DFT results

| Formula | Symmetry | Method | Result |
|---|---|---|---|
| BaSc4Ru2Ge | Cmcm | r²SCAN+rVV10 | ρ_calc 5.56 g/cm^3; signed distance to the hull of all other phases (positive above) -3 meV per atom; atomization energy per atom 5.19 eV/atom; DOS at the Fermi level 0.25 per eV per atom |
| Ca2GaO6Sb | P21/c, monoclinic | an optimally tuned hybrid (PBE-based, with a spin-orbit correction) | computed smallest vertical gap minus fundamental gap at the optimally tuned hybrid level 0.12 eV |